Computed values

Formula; Symmetry; System; Method; Remark; Result; experiment
AgAl; Fd-3m, no. 227; Ge(Al), 1 out of 16; AM05; doubtful: it includes the strain energy of another functional's geometry; substitution energy E_sub 0.3 eV; -
HfZr2N; Immm, no. 71; -; OFR2; doubtful: it includes the strain energy of another functional's geometry; ΔEf -1.0 eV atom⁻¹; -
YWN3; Ama2, no. 40; (010) face, 7.2 Å slab; optPBE-vdW; doubtful: it includes the strain energy of another functional's geometry; surface energy 1.2 J m⁻²; -
ferroelectric RbH2PO4; Fdd2, no. 43; N(O) (next to 1 H and 1 P), 1 out of 16; DFT-r2SCAN; -; "net magnetic moment of the simulation cell (spin only) 1 μ_B; largest atomic spin magnetic moment 0.292 μ_B"; -
MgRh2Zn3Si2; P3m1; Ge substituting for Si (site 1 of 2), 1 in 8; BEEF-vdW; -; substitution energy E_sub 0.4 eV; -
FrMnBr3; P63/mmc, no. 194; -; DFT-HSE06; not the ground state; largest atomic spin magnetic moment 4.621 μ_B; -
Hg3SeTe2; P3m1; Sb substituting for Te (site 3 of 4), 1 in 16; DFT-HSE06; -; theoretical energy gap between occupied and unoccupied states 0.000 eV; -
EuMg2H6; P4/mmm, no. 123; Vac(H)× (14-fold site), 36-atom supercell; BEEF-vdW; doubtful; net magnetic moment of the simulation cell (spin only) 29 μ_B; -
Ag3In; P63/mmc, no. 194; Zn(In), 1 out of 6; DFT-PBEsol; -; N(E) within ~0.4 eV of EF 0.304 states/eV per atom; -
BaAu2GaAl; P4/nmm, no. 129; -; DFT-r2SCAN; -; ΔEf -0.6 eV atom⁻¹; -
Ta3TiCu6Ga2; Cm, no. 8; -; PET-OMat-S (machine-learned potential); -; ΔEf 0.0 eV atom⁻¹; -
CaRuSn; P4/nmm, no. 129; (100) face, 9.0 Å slab; BLYP; -; N(E) within ~0.2 eV of EF 0.628 states/eV per atom; -
InGaB2As4; Cm; -; r²SCANh; -; theoretical band-gap energy 0.9 eV; -
orthorhombic-I HfO2; Pbca, no. 61; -; HISS+SOC; -; theoretical band-gap energy 6.8 eV; HfO2 (monoclinic, P21/c): band gap = 6.0 eV (approximate)
RaSrBr4; R-3m, no. 166; Vac(Ra)×, 24-atom cell, μi = μi(pure element); MS0; doubtful: it includes the strain energy of another functional's geometry; E_f 9.5 eV; -
Cr4Al3; I4/mmm, no. 139; Ga(Al) (next to 8 Al and 6 Cr), 1 out of 15; DFT-r2SCAN; doubtful: it includes the strain energy of another functional's geometry; substitution energy E_sub 0.4 eV; -